| Crystal | Symmetry | Case | Method | Result |
|---|---|---|---|---|
| BaAgSi | P63/mmc | - | HISS | DOS near EF (about ±0.2 eV) 0.562 states/eV per atom |
| tetragonal K2O | P4_2/mnm | - | r2SCAN+rVV10 | calculated bandgap 0.85 eV |
| monoclinic Zr3Pd3Zn2Al | Cm | Zn-site Cu, 1 of 12 replaced | DFT-r2SCAN | energy of substitution 0.53 eV |
| orthorhombic Y3GaSi3 | Imm2 | (100) face, d_slab = 9.7 Å | DFT-HSE06 | calculated bandgap 0.00 eV |